Computed values

Task: estimate the r²SCAN+rVV10 result for layered h-Al0.67Sc0.33N (constrained flat) doped with 8.33 cat.% Ti and with C on 8.33% of the anion sites (fully relaxed, single Al28Sc16Ti4C4N44 SQS).
Answer: mean Bader charge of Al 2.50 e, mean Bader charge of Sc 1.86 e, mean Bader charge of Ti 1.95 e, mean Bader charge of N -2.24 e and mean Bader charge of C -2.27 e